DFT results

Q: What does LAK ΔSCF on r2SCAN geometries give for the nearest metal to an H on metal at an O vacancy holding one H (charge -1; with two electrons trapped on metals) in amorphous In-Ga-O with In:Ga = 3:1 (remark: not checked against measurements; a learned potential made the glass; most sites may ionize in a larger cell; some sites aren't minima in HSE06; most sites are probably less stable than at charge +1)?
A: The 1σ of the In 3d CLS (N = 7 sites with In as that atom) is 0.37 eV.

Q: What does HSE06 ΔSCF on r2SCAN geometries give for the nearest metal to an H on metal at interstitial H (charge -1) in a-InGaZnO (In:Ga:Zn = 2:1:1) (remark: not checked against measurements; a learned potential made the glass; some sites aren't minima in HSE06; some sites include a lasting rearrangement of the glass; most sites probably have a lower form)?
A: The 1σ of the In 3d CLS (N = 14 sites with In as that atom) is 0.24 eV.

Q: What does LAK ΔSCF on r2SCAN geometries give for a metal with a share of the trapped electrons at interstitial H (charge -1; with two electrons trapped on metals) in amorphous In-Ga-O with In:Ga = 1:2 (remark: not checked against measurements; a learned potential made the glass; some sites may ionize in a larger cell; some sites aren't minima in HSE06; most sites include a lasting rearrangement of the glass; most sites are probably less stable than at charge +1)?
A: The 1σ of the In 3d CLS (N = 40 sites with In as that atom) is 0.26 eV.

Q: What does r2SCAN ΔSCF give for the nearest metal to an H on metal at an O vacancy holding two H (charge +2) in a-InGaZnO (In:Ga:Zn = 3:1:1) (remark: not checked against measurements; a learned potential made the glass)?
A: The 1σ of the In 3d CLS (N = 4 sites with In as that atom) is 0.24 eV.

Task: estimate the LAK ΔSCF on r2SCAN geometries result for the metal atom (of those within 4 Å) whose 1s level changes most at interstitial H (charge +1) in a-InGaZnO (In:Ga:Zn = 1:1:4) (remark: not checked against measurements; a learned potential made the glass; most sites include a lasting rearrangement of the glass).
Answer: 1σ of the In 3d CLS (N = 5 sites with In as that atom) 0.31 eV

Q: What does HSE06 ΔSCF on r2SCAN geometries give for the nearest metal to an H on metal at an O vacancy holding one H (charge -1; with two electrons trapped on metals) in amorphous In-Ga-O with In:Ga = 1:1 (remark: not checked against measurements; a learned potential made the glass; most sites may ionize in a larger cell; some sites aren't minima in HSE06; most sites are probably less stable than at charge +1)?
A: The 1σ of the In 3d CLS (N = 12 sites with In as that atom) is 0.25 eV.

Task: estimate the LAK ΔSCF on r2SCAN geometries result for the metal atom (of those within 4 Å) whose 1s level changes most at an O vacancy (charge +2) in a-InGaZnO (In:Ga:Zn = 4:1:1) (remark: not checked against measurements; a learned potential made the glass; most sites include a lasting rearrangement of the glass).
Answer: 1σ of the In 3d CLS (N = 22 sites with In as that atom) 0.36 eV